Calculated properties

formula & symmetry & system & method & remark & result \\
\hline
MnVRh$_2$ & P4/mmm, #123 & - & SevenNet-l3i5 (machine-learned potential) & not the ground state; doubtful: it relaxed to a cell whose proportions differ from the given one's by over 8% & formation energy per atom -0.29 eV per atom \\
Zr2Hf2S7Se & Cm & at 8 GPa & SG4 & - & volume 19.6 Å³/atom \\
HoFe₃B₂ & No. 191 & - & PBEsol+SOC & - & highest spin magnetic moment among all atomic sites 3.511 μ_B; maximum absolute local orbital moment 3.172 μ_B \\
BaYZn2Ga2 & P-3m1 & - & optB88-vdW & - & D(E) averaged from about 0.2 eV below to about 0.2 eV above E$_F$ 0.442 states/eV per atom \\